Computed values

* MgZn5O6 (Cm), Fe substituting for Zn (site 3 of 5), 10% Fe: r2SCAN meta-GGA lattice constant a 11.83 Å, lattice constant b 3.257 Å, lattice constant c 7.638 Å, mean distance from the doped site to its 4 nearest neighbours 1.982 Å, change in volume per atom 0.582 %
* CdZnO2 (P3m1): DFT (PBEsol) lattice constant a 3.384 Å, lattice constant c 11.25 Å
* trigonal Rb<sub>4</sub>IrCuC<sub>4</sub> (P-3m1, trigonal): DFT (PBEsol) lattice constant a 5.388 Å, lattice constant c 10.11 Å, density 4.218 g/cm³, mean distance to the nearest neighbour 2.152 Å, mean distance from Rb to its 12 nearest neighbours 3.470 Å
* BeGeAs2 (R3m), Bi substituting for Ge, 1 in 7: DFT (PBE) lattice constant a 3.901 Å, lattice constant c 19.12 Å, mean distance from the doped site to its 4 nearest neighbours 2.763 Å, change in volume per atom 2.878 %
* trigonal WMoS<sub>3</sub>Te (P3m1, trigonal), As<sub>Te</sub> defect, 1 in every 4 substituted: PBE+D3(BJ) lattice constant a 3.221 Å, lattice constant c 12.33 Å, mean distance from the doped site to its 3 nearest neighbours 2.579 Å, change in volume per atom -1.687 %
* cubic Ti<sub>3</sub>CrN<sub>4</sub> (Pm-3m, cubic): DFT (PBEsol) lattice constant a 4.176 Å
* monoclinic ordered W<sub>0.25</sub>Mo<sub>0.75</sub>N (Cm, monoclinic), vanadium atom occupying a W lattice site (site 1 of 2), 1 in every 4 substituted: r2SCAN meta-GGA lattice constant a 10.01 Å, lattice constant b 5.704 Å, lattice constant c 5.607 Å, mean distance from the doped site to its 6 nearest neighbours 2.141 Å, change in volume per atom -0.877 %
* WMoTe4, Sc substituting for Mo in a sheet, 1 in 6: DFT (PBE) lattice constant a 3.498 Å, lattice constant b 6.420 Å, height between the outermost atoms 4.207 Å, mean distance from the doped site to its 8 nearest neighbours 3.042 Å, change in area per atom 1.518 %
* monoclinic GaAl<sub>2</sub>BP<sub>4</sub> (Pm, monoclinic): DFT (PBE) lattice constant a 7.479 Å, lattice constant b 3.705 Å, lattice constant c 10.61 Å, density 2.919 g/cm³, mean distance to the nearest neighbour 2.200 Å, β of the conventional cell 90.34 °
* trigonal ordered Ta<sub>0.375</sub>Nb<sub>0.625</sub>N (P3m1, trigonal), C<sub>N</sub> defect (site 7 of 8), 4.17% C-doped: DFT (PBEsol) lattice constant a 2.935 Å, lattice constant c 22.89 Å, mean distance from the doped site to its 6 nearest neighbours 2.216 Å, change in volume per atom 0.179 %
* In3P2As (I4/mmm): r2SCAN meta-GGA lattice constant a 3.936 Å, lattice constant c 16.66 Å
* 4H-SnS<sub>2</sub> (P6<sub>3</sub>mc, hexagonal), Cl<sub>S</sub> defect (site 2 of 2), 25% Cl-doped: PBE+D3(BJ) lattice constant a 3.721 Å, lattice constant c 11.98 Å, mean distance from the doped site to its 3 nearest neighbours 2.828 Å, change in volume per atom 6.048 %